Simulation summary

When the (010) surface plane of HgIn₄Te₃ in P2/c is calculated with r2SCAN+rVV10, the work function is 4.2 eV. When the (100) surface plane of Tb₃Ag₃Ga₈ in Immm is calculated with r²SCAN, the work function is 4.3 eV. We ran r²SCAN on the (112̄4) surface plane of hexagonal MnPtGa in P6₃/mmc and found that its work function is 4.4 eV. We ran r²SCAN on the (170) surface of PrMgGa3 in Cmcm and found that its work function is 3.9 eV. We ran r²SCAN on the (011) surface of TaNiP2 in Pnma (no spin) and found that its work function is 5.3 eV. When the (210) surface plane of Ca₃Au₂Bi in Pnma is calculated with r2SCAN+rVV10, the work function is 3.6 eV. We ran r2SCAN+rVV10 on the (310) surface plane of CaRhAs₂ in Pnma and found that its work function is 4.3 eV. We ran r²SCAN on the (021) surface plane of Ti₂NbO in Cmmm and found that its work function is 3.9 eV.